1. o-Hf0.5Zr0.5O2(100)/a-SiO2 heterostructure, O atom (bonded to 1 Al at 1.74 Å and 1 Zr at 1.89 Å with an angle of 126°; bonded to the added Al; 0.5 Å into the orthorhombic Hf0.5Zr0.5O2 from the interface) at an O vacancy with 2 Al in place of Hf and Zr beside it (charge -2; 1.0 Å into the orthorhombic Hf0.5Zr0.5O2 from the interface) in a stack: PBEsol ΔSCF on HSE06 geometries (remark: atoms' shifts narrowly missed their lab check; one small model of the interface; the alloy is an ordered stand-in) O 1s binding-energy shift relative to the defect-free orthorhombic Hf0.5Zr0.5O2 mean line -1.09 eV, ground-state part of the O 1s core-level binding-energy shift vs. the average line in pristine orthorhombic Hf0.5Zr0.5O2 -1.50 eV, core-hole screening contribution to the O 1s BE shift, referenced to the average over interior sites of defect-free o-Hf0.5Zr0.5O2 0.41 eV
2. β-Ga2O3, (V(Ga) + F(O)) complex, Ga site with 4 O neighbours at a mean 1.84 Å and O site with 3 Ga neighbours at a mean 1.91 Å, magnetic moment 1 μ_B at q = -1 and 0 μ_B at q = -2, metastable configuration at q = -1: r²SCAN (remark: such energies were too low in their lab check) vertical emission energy for radiative capture of an electron by the defect in charge state -1 1.20 eV